Simulation summary

ωB97X-D3(BJ) run on the gas-phase ligand exchange ScCl3 + GeH4 → ScHCl2 + GeH3Cl finished: d(Sc–H) of the new bond in the first product = 1.79 Å, Mayer bond index for the Sc-H bond formed in the first product = 0.96, Hirshfeld charge of Sc in the first product = 0.71 e, d(Ge–Cl) of the new bond in the second product = 2.15 Å, Mayer bond order of the second product's new germanium–chlorine bond = 1.01, Hirshfeld charge on Ge in the second product = 0.33 e
ωB97X-D3(BJ) run on protonolysis reaction ScHBr₂(g) + H₂(g) → ScH₂Br(g) + HBr(g) finished: d(Sc–H) of the new bond in the first product = 1.80 Å, Mayer bond index for the Sc-H bond formed in the first product = 0.96, Hirshfeld charge of Sc in the first product = 0.69 e, d(H–Br) of the new bond in the second product = 1.42 Å, Mayer bond order of the second product's new hydrogen–bromine bond = 0.99